Computed values

formula & symmetry & functional & remark & result \\
\hline
Mn1 O2 Sr1 & I-42d, no. 122 & r²SCAN+U & - & density ρ 4.73 g/cm³ \\
Be1 C2 O4 & I4/mcm, no. 140 & HSE06 & - & computed bandgap 5.7 eV \\
iron trigallide & P42/mnm, no. 136 & PBE & - & density ρ 6.82 g/cm³; formation energy with respect to competing phases -98 meV atom⁻¹; cohesive energy (E_coh) 3.43 eV per atom \\
cubic dicalcium stannide & Fm-3m, no. 225 & r2SCAN & - & net magnetic moment μ 0.0 μB per atom \\
Lu2MgS4 & Pnma & HSE06 & - & computed bandgap 3.5 eV \\
S3 Si1 Tl2 & C2/m, no. 12 & r²SCANh & - & net magnetic moment μ 0.0 μB per atom \\
In4 Sr1 & P21/c, no. 14 & r2SCAN & - & density ρ 6.16 g/cm³; formation energy with respect to competing phases 59 meV atom⁻¹; cohesive energy (E_coh) 2.63 eV per atom; N(E_F) 0.39 per eV per atom \\
Be1 Ca1 K2 P2 & Ibam, no. 72 & r2SCAN & - & volume per atom 25 Å3/atom \\
Ca2 Ge1 Pd6 & Fm-3m, no. 225 & r2SCAN & - & net magnetic moment μ 0.0 μB per atom \\
Cu1 Pr2 Rb1 Se4 & Cmcm, no. 63 & PBE & 4f levels left out & computed bandgap 0.8 eV \\
NiF3 & R-3 & r²SCAN+U & - & density ρ 4.48 g/cm³ \\
cesium fluoride & F-43m, no. 216 & PBE & - & net magnetic moment μ 0.0 μB per atom \\